With r2SCAN-D4/SMD//B3LYP-D4 with no outer waters and a literature proton hydration energy, we obtain for the loss of H⁺ from [Fe(NO3)(H2O)5]²⁺ to form [Fe(NO3)(OH)(H2O)4]⁺ in aqueous solution (ligand, in any protonation state: nitrate) (remark: the same calculation in ωB97M-V/SMD missed its lab check; the method's mean absolute error on like measurements is 4.0 log units; a structure keeps a stray imaginary mode) a pKa (25 °C) of -4.0.
With ωB97M-V/SMD//B3LYP-D4 with 12 explicit outer waters, we obtain for the aqueous equilibrium [MoO2(C6H4O2)(OH)(H2O)]⁻ ⇌ [MoO3(C6H4O2)]²⁻ + H2O + H⁺ (ligand, in any protonation state: catecholate) (remark: this method missed its lab check; the method's mean absolute error on like measurements is 1.6 log units) a pKa (25 °C) of 5.8 and a standard free energy of reaction (ΔG°_r, 25 °C) of 33.0 kJ mol⁻¹.
With LC-ωPBE-D3(BJ)/SMD//B3LYP-D4 with no outer waters and a literature proton hydration energy, we obtain for the aqueous equilibrium [Zn(C4H5O6)(H2O)4]⁺ + H2O ⇌ [Zn(C4H4O6)(H2O)5] + H⁺ (ligand, in any protonation state: L-tartrate) (remark: the same calculation in ωB97M-V/SMD missed its lab check; the method's mean absolute error on like measurements is 4.1 log units) a pKa (25 °C) of 4.4.
Calculations on the aqueous equilibrium [MnF3(H2O)3]⁻ ⇌ [MnF3(OH)(H2O)2]²⁻ + H⁺ with PBE0-D3(BJ)/SMD//B3LYP-D4 with 12 explicit outer waters (remark: the same calculation in ωB97M-V/SMD missed its lab check; the method's mean absolute error on like measurements is 2.2 log units) yield a pKa (25 °C) of 10.9.
Calculations on [VO(OH)3] = [VO2(OH)2]⁻ + H⁺ in aqueous solution with ωB97M-V/SMD//B3LYP-D4 with no outer waters and a literature proton hydration energy (remark: this method missed its lab check; the method's mean absolute error on like measurements is 4.1 log units) yield a pKa (25 °C) of 1.5 and a standard free energy of reaction (ΔG°_r, 25 °C) of 8.8 kJ mol⁻¹.
Calculations on the dissociation of [Ga(C3H4N2)(H2O)5]³⁺ into [Ga(C3H4N2)(OH)(H2O)4]²⁺ and H⁺ in water (ligand, in any protonation state: pyrazole) with LC-ωPBE-D3(BJ)/SMD//B3LYP-D4 with no outer waters and a literature proton hydration energy (remark: the same calculation in ωB97M-V/SMD missed its lab check; the method's mean absolute error on like measurements is 4.1 log units) yield a pKa (25 °C) of -1.5.
Calculations on the aqueous hydrolysis step [MoOF(OH)3]⁻ + H2O → [MoOF(OH)4]²⁻ + H⁺ with PBE0-D3(BJ)/SMD//B3LYP-D4 with no outer waters and a literature proton hydration energy (remark: the same calculation in ωB97M-V/SMD missed its lab check; the method's mean absolute error on like measurements is 4.1 log units) yield a pKa (25 °C) of 21.4.
With ωB97M-V/C-PCM//B3LYP-D4 with no outer waters and a literature proton hydration energy, we obtain for the aqueous equilibrium [Ta(H3SiO4)(OH)4(H2O)] ⇌ [TaO(H3SiO4)(OH)3(H2O)]⁻ + H⁺ (ligand, in any protonation state: silicate) (remark: the same calculation in ωB97M-V/SMD missed its lab check) a pKa (25 °C) of 6.1.
With ωB97M-V/SMD//B3LYP-D4 with 12 explicit outer waters plus a DLPNO-CCSD(T) correction found without them, we obtain for the acid dissociation [ZnF2(H2O)4] ⇌ [ZnF2(OH)(H2O)]⁻ + H⁺ + 2 H2O in water (remark: the same calculation in ωB97M-V/SMD missed its lab check; the method's mean absolute error on like measurements is 1.9 log units) a pKa (25 °C) of 9.8.
With PBE0-D3(BJ)/SMD//B3LYP-D4 with 12 explicit outer waters, we obtain for the aqueous equilibrium [Co(C3H4N2)(H2O)5]³⁺ ⇌ [Co(C3H4N2)(OH)(H2O)4]²⁺ + H⁺ (ligand, in any protonation state: pyrazole) (remark: the same calculation in ωB97M-V/SMD missed its lab check; the method's mean absolute error on like measurements is 2.2 log units) a pKa (25 °C) of -0.7.
With PBE0-D3(BJ)/SMD//B3LYP-D4 with 12 explicit outer waters, we obtain for the dissociation of [Ir(OH)5(H2O)]⁻ into [Ir(OH)6]²⁻ and H⁺ in water (remark: the same calculation in ωB97M-V/SMD missed its lab check; the method's mean absolute error on like measurements is 2.2 log units) a pKa (25 °C) of 7.2.
With r2SCAN-D4/SMD//B3LYP-D4 with no outer waters and a literature proton hydration energy, we obtain for [WO2(H2PO4)(OH)(H2O)2] = [WO2(HPO4)(OH)(H2O)2]⁻ + H⁺ in aqueous solution (ligand, in any protonation state: phosphate) (remark: the same calculation in ωB97M-V/SMD missed its lab check; the method's mean absolute error on like measurements is 4.0 log units) a pKa (25 °C) of -1.5.